Simulation summary

crystal	system	theory	remark	thermodynamically stable charge state with E<sub>F</sub> at the valence band maximum of amorphous InGaZnO<sub>4</sub> [e]	stable charge state with the Fermi level at the conduction band minimum of a-InGaZnO<sub>4</sub> [e]
substitutional Fe on the Ga site near the a-SiO<sub>2</sub>/a-InGaZnO<sub>4</sub> interface, model 2	d<sub>int</sub> = 4.1 Å (in a-InGaZnO<sub>4</sub>, from interface #1)	HISS	one site in one model; shallow levels aren't counted	1	0.00